zinc-blende Si₀.₅Ge₀.₅, interstitial oxygen adjacent to a boron-on-germanium substitution (Oᵢ–B(Ge)), ordered alloy, charge state -1, Cs symmetry / PBEsol at r²SCAN's lattice / B-O bond distance at the defect in the 64-site cell with one k-point: 1.404 angstrom